First-principles data

InGaO<sub>3</sub> (R32), -1.5% biaxial strain parallel to (11-20)
functional: DFT (PBE)
lattice parameter a: 5.303 angstrom
lattice parameter c: 13.91 angstrom
ρ<sub>calc</sub>: 6.746 g/cc
mean NN distance: 2.037 angstrom
minimum first-shell distance around Ga: 1.978 angstrom
longest Ga bond length in the first coordination shell: 2.101 angstrom

HfZr<sub>2</sub>TaMo<sub>2</sub> (Imm2), -3% biaxial strain parallel to (001)
functional: DFT (PBEsol)
lattice parameter a: 5.071 angstrom
lattice constant b: 5.560 angstrom
lattice parameter c: 7.875 angstrom
ρ<sub>calc</sub>: 10.98 g/cc
mean NN distance: 2.771 angstrom
minimum first-shell distance around Zr: 2.721 angstrom

CuInO<sub>2</sub> (P4mm), P = 16 GPa
functional: DFT (PBE)
lattice parameter a: 3.891 angstrom
lattice parameter c: 2.918 angstrom
ρ<sub>calc</sub>: 7.908 g/cc
mean NN distance: 2.067 angstrom
minimum first-shell distance around Cu: 1.945 angstrom
longest Cu bond length in the first coordination shell: 1.945 angstrom

tetragonal Ruddlesden-Popper Sr<sub>3</sub>Hf<sub>2</sub>O<sub>7</sub>, -0.8% biaxial strain parallel to (001)
functional: DFT (r2SCAN)
lattice parameter a: 4.075 angstrom
lattice parameter c: 21.00 angstrom
ρ<sub>calc</sub>: 6.971 g/cc
mean NN distance: 2.181 angstrom
minimum first-shell distance around Hf: 2.038 angstrom
longest Hf bond length in the first coordination shell: 2.089 angstrom